Calculated properties

TiAl/InAs (100) contact | r2SCAN with HSE06 band edges (remark: this method failed a lab check: a barrier's change between two contacts on one III–V crystal; this method failed a lab check: a barrier's change between two nitrides or other such compounds on Si or Ge) | n-type Schottky barrier: -0.520 eV | p-type Schottky barrier: 0.769 eV
WSi2/CdS (000-1) contact | r2SCAN with HSE06 band edges (remark: this method failed a lab check: a barrier's change between two contacts on one III–V crystal; this method failed a lab check: a barrier's change between two nitrides or other such compounds on Si or Ge) | n-type Schottky barrier: 0.274 eV | p-type Schottky barrier: 1.89 eV